Simulation summary

According to r2SCAN molecular dynamics, the recoil ejection of SiF from the surface of slab of Si(100)-(2×1) with the dimer atoms capped by one OH each along one side of the row and one H each along the other, and 0.8 OH per nm² subsequently exchanged for F (COM kick to SiF along the outward normal, 3 Si-Si bonds to slab, group's Si at depth 2.11 Å from topmost atom, A_cell = 1.18 nm², T = 0 K) (remark: not checked against measurements) has an estimated asymptotic outward kinetic energy of SiF for an initial recoil energy of 8.701 eV of 0.35 eV and an estimated asymptotic outward kinetic energy of SiF for an initial recoil energy of 9.253 eV of 1.05 eV. According to r2SCAN molecular dynamics, the recoil ejection of SiF from the surface of α-cristobalite SiO2(101) slab bearing 4.9 fluorine atoms per square nanometer (kick 50° from the outward normal at a random open azimuth to the group SiF as a whole, which has 3 Si-O bonds to the surface and whose Si lies 1.45 Å below the highest atom, 1.63 nm² cell at 0 K) (remark: not checked against measurements) has an estimated asymptotic outward kinetic energy of SiF for an initial recoil energy of 29.55 eV of 0.31 eV, an estimated asymptotic outward kinetic energy of SiF for an initial recoil energy of 31.17 eV of 1.18 eV and an estimated asymptotic outward kinetic energy of SiF for an initial recoil energy of 35.65 eV of 3.49 eV.